First-principles data

| compound | symmetry | system | method | density of states within about 0.4 eV of the Fermi level [states/eV per atom] | spin polarisation near the Fermi level [%] | net spin moment of the cell [μB] | largest spin moment on one atom [μB] |
|---|---|---|---|---|---|---|---|
| Fe7Co5PdNi | P4mm | Ru substituting for Co (site 3 of 5), 20% Ru | BLYP | 1.020 | -45.90 | 24.92 | 2.734 |